Within DFT-r2SCAN, intermetallic Y2NiZn [No. 225] is found to have a unit-cell edge length a of 6.930 Å, a crystal density of 6.026 g cm⁻³ and a mean NN distance of 3.001 Å. CaMgAgAuZn [No. 20] was studied in DFT-r2SCAN, where its unit-cell edge length a equals 5.844 Å, its b-axis lattice constant equals 12.43 Å, its c equals 5.823 Å, its crystal density equals 6.826 g cm⁻³ and its mean NN distance equals 2.794 Å. Within DFT-r2SCAN, intermetallic SrMg2PtIn [No. 107] is found to have a unit-cell edge length a of 4.430 Å, a c of 12.61 Å, a crystal density of 5.988 g cm⁻³ and a mean NN distance of 2.841 Å. CaRhNiSi2 (calcium rhodium nickel silicide) [No. 119] was studied in DFT-r2SCAN, where its unit-cell edge length a equals 3.986 Å, its c equals 9.972 Å, its crystal density equals 5.405 g cm⁻³ and its mean NN distance equals 2.495 Å. NiAs-type MgTe (+1% biaxial strain in the (0001) plane) was studied in DFT-r2SCAN, where its unit-cell edge length a equals 4.250 Å, its c equals 6.829 Å, its crystal density equals 4.721 g cm⁻³, its mean NN distance equals 2.989 Å, its shortest Mg–X distance (X in the first shell) equals 2.989 Å and its longest Mg bond length in the first coordination shell equals 2.989 Å. In the lab, unstrained MgTe (wurtzite, P63mc) shows a density of 3.85 g/cm³. Within DFT-r2SCAN, LaCo2NiC (lanthanum cobalt nickel carbide) [No. 123] is found to have a unit-cell edge length a of 3.919 Å, a c of 4.157 Å, a crystal density of 8.516 g cm⁻³, a mean NN distance of 2.146 Å and an average distance d_avg from La to the 12 nearest atoms of 2.828 Å. intermetallic Ti5MoCo4 [No. 123] was studied in DFT-r2SCAN, where its unit-cell edge length a equals 3.029 Å, its c equals 14.65 Å, its crystal density equals 7.052 g cm⁻³, its mean NN distance equals 2.578 Å, its shortest Co–X distance (X in the first shell) equals 2.535 Å and its longest Co bond length in the first coordination shell equals 3.116 Å. Mg2Zn3Se4Te [No. 44] (at 4 GPa) was studied in DFT-r2SCAN, where its unit-cell edge length a equals 4.049 Å, its b-axis lattice constant equals 4.073 Å, its c equals 28.83 Å, its crystal density equals 4.807 g cm⁻³, its mean NN distance equals 2.467 Å and its shortest Zn–X distance (X in the first shell) equals 2.427 Å. Ba2Se3S [P1] was studied in DFT-r2SCAN, where its unit-cell edge length a equals 4.928 Å, its b-axis lattice constant equals 5.386 Å, its c equals 8.578 Å, its crystal density equals 4.596 g cm⁻³, its mean NN distance equals 2.648 Å and its mean shortest distance from Se to any other atom equals 2.380 Å. Within DFT-HSE06, KNa2VO4 (potassium sodium vanadium oxide) [No. 121] is found to have a unit-cell edge length a of 5.718 Å, a c of 7.461 Å, a crystal density of 2.723 g cm⁻³, a mean NN distance of 1.991 Å, a shortest Na–X distance (X in the first shell) of 2.296 Å and a longest Na bond length in the first coordination shell of 2.296 Å. Cd2SeTe [P3m1] was studied in DFT-r2SCAN, where its unit-cell edge length a equals 4.490 Å, its c equals 14.66 Å, its crystal density equals 5.600 g cm⁻³ and its mean NN distance equals 2.718 Å. Within DFT-r2SCAN, BaSrCu3O5 (barium strontium copper oxide) [No. 38] (-3% biaxial strain in the (001) plane) is found to have a unit-cell edge length a of 3.557 Å, a b-axis lattice constant of 3.840 Å, a c of 20.86 Å, a crystal density of 5.778 g cm⁻³, a mean NN distance of 2.024 Å and a shortest O–X distance (X in the first shell) of 1.825 Å.